Simulation summary

Q: What does DFT-r2SCAN give for Ir (fcc) sigma-9 (221)[1-10] symmetric tilt boundary containing Cu (solute on the Ir site 1.7 Å away from the interface plane, boundary area of 0.89 nm² per solute atom) (remark: this method missed its lab check)?
A: The segregation energy from a substitutional site in bulk Ir (negative if bound) is -0.10 eV.